Calculated properties

tetragonal Al₂AuNi₂ (P4/mbm, tetragonal), Mössbauer signal from 197Au nuclei
functional: r2SCAN
Au Mössbauer ΔEQ: 0.91 mm/s
principal component of the electric field gradient at the gold site: 8.55 ×10²¹ V/m²
asymmetry parameter of the electric field gradient at Au: 0.00

Y3Mg3Au2Ga (P-62m), 197Au Mössbauer spectrum
functional: r2SCAN
Au Mössbauer ΔEQ: 1.96 mm/s
principal component of the electric field gradient at the gold site: 18.5 ×10²¹ V/m²
asymmetry parameter of the electric field gradient at Au: 0.00

K2AuAs (Cmcm), 197Au Mössbauer spectrum
functional: r2SCAN+rVV10
Au Mössbauer ΔEQ: -5.36 mm/s
principal component of the electric field gradient at the gold site: -50.3 ×10²¹ V/m²
asymmetry parameter of the electric field gradient at Au: 0.18

monoclinic AgAu₂Sn₈ (C2/m, monoclinic), Mössbauer signal from 197Au nuclei
functional: r2SCAN
Au Mössbauer ΔEQ: -0.89 mm/s
principal component of the electric field gradient at the gold site: -7.54 ×10²¹ V/m²
asymmetry parameter of the electric field gradient at Au: 0.86

Mg2Pd2Au (Cmc21), 197Au Mössbauer spectrum
functional: r2SCAN
Au Mössbauer ΔEQ: 0.90 mm/s
principal component of the electric field gradient at the gold site: 8.41 ×10²¹ V/m²
asymmetry parameter of the electric field gradient at Au: 0.19

Ba2AuGe3 (Fmmm), 197Au Mössbauer spectrum
functional: r2SCAN
Au Mössbauer ΔEQ: 3.64 mm/s
principal component of the electric field gradient at the gold site: 34.3 ×10²¹ V/m²
asymmetry parameter of the electric field gradient at Au: 0.04

cubic CoIrMgSn (F4̄3m, cubic), Mössbauer signal from 193Ir nuclei
functional: r2SCAN
Ir Mössbauer ΔEQ: 0.10 mm/s

orthorhombic IrMgY (Pnma, orthorhombic), Mössbauer signal from 193Ir nuclei
functional: r2SCAN
Ir Mössbauer ΔEQ: -1.96 mm/s
principal component of the electric field gradient at the iridium site: -12.5 ×10²¹ V/m²
asymmetry parameter of the electric field gradient at Ir: 0.33